{"formula": "GeSi₃", "sg": "P-4m2, #115", "case": "Si-site Fe (FeSi), ordered alloy, 2g site coordinated by 2 Si and 2 Ge, mean distance 2.38 Å", "xc": "HSE06", "nearest-neighbor Fe-Si distance (charge state 0) [Å]": 2.38, "iron displacement from the lattice site in the 0 charge state [Å]": 0.04, "nearest-neighbor Fe-Si distance (charge state -1) [Å]": 2.39, "iron displacement from the lattice site in the -1 charge state [Å]": 0.02}